{"formula": "Ir(CH2CHCHCH2) adsorbed on the Ir (111) facet", "xc": "rev-vdW-DF2", "sum of net atomic Bader charges over the adsorbate [e]": 0.26, "ΔΦ (after minus before adsorption) at one adsorbate per 1.03 nm² [eV]": -1.08, "largest harmonic frequency of the adsorbed species [cm^-1]": 3114}
{"formula": "SiHI adsorbed on the Ni/Si-terminated NiSi(111) surface", "xc": "rev-vdW-DF2", "sum of net atomic Bader charges over the adsorbate [e]": -0.07, "ΔΦ (after minus before adsorption) at one adsorbate per 1.16 nm² [eV]": 0.04, "largest harmonic frequency of the adsorbed species [cm^-1]": 2100}
{"formula": "HfCp2Me2 adsorbed on bare Mo(110)", "case": "molecularly adsorbed at 0.89 per nm²", "xc": "r²SCAN+rVV10", "remark": "partly dissociated, with a bond stretched by over 18%; at best metastable, as a reacted form is lower in r2SCAN+rVV10", "adsorbate charge state from Bader charge analysis (net charge, electron gain negative) [e]": -1.22, "change in work function on adsorption (ΔΦ) [eV]": -1.48}
{"formula": "SiMeCl3 adsorbed on Ru(0001), with a full layer of H in fcc hollows", "case": "coverage 0.99 per nm², intact", "xc": "r²SCAN+rVV10", "adsorbate charge state from Bader charge analysis (net charge, electron gain negative) [e]": -0.02, "change in work function on adsorption (ΔΦ) [eV]": 0.05}
{"formula": "IrCl(CO)2 adsorbed on the Al/Ir-terminated IrAl(110) surface", "xc": "rev-vdW-DF2", "sum of net atomic Bader charges over the adsorbate [e]": -1.02, "ΔΦ (after minus before adsorption) at one adsorbate per 1.02 nm² [eV]": 0.24, "largest harmonic frequency of the adsorbed species [cm^-1]": 2020}
{"formula": "atomic S adsorbed on bare W(110)", "case": "coverage 0.88 per nm²", "xc": "r²SCAN+rVV10", "adsorbate charge state from Bader charge analysis (net charge, electron gain negative) [e]": -0.91, "change in work function on adsorption (ΔΦ) [eV]": -0.03, "magnitude of the net Hirshfeld spin moment on the adsorbate [Bohr magnetons]": 0.00}
{"formula": "B2 adsorbate on the silicon-terminated (111) face of TiSi2 in the C54 structure", "xc": "rev-vdW-DF2", "sum of net atomic Bader charges over the adsorbate [e]": -2.14, "ΔΦ (after minus before adsorption) at one adsorbate per 1.36 nm² [eV]": 0.08, "largest harmonic frequency of the adsorbed species [cm^-1]": 858}
{"formula": "GeCl2 on the (101) face of low-cristobalite SiO2 bearing 4.9 single silanol groups per nm²", "case": "molecularly adsorbed at 0.61 per nm²", "xc": "r²SCAN+rVV10", "adsorbate charge state from Bader charge analysis (net charge, electron gain negative) [e]": -0.03, "E_vac(after adsorption) − E_vac(before adsorption) [eV]": 0.11}